At the r²SCAN on r²SCAN+rVV10 geometries level, a free-standing (101) film of 6 cation layers cut from tetragonal (P42/nmc) HfO2 (indexed on a 3.6 × 3.6 × 5.2 Å cell, bare, doped with 1 Ca for Hf and 1 O vacancy per 45 Å² cell, dopants in the second cation layer) (remark: the same calculation in r2SCAN+rVV10 missed its lab check; the doped film is only metastable; the doped film is only metastable with the dopants in the middle) shows a segregation energy from the film's middle (negative if favorable) of -0.809 eV per Ca.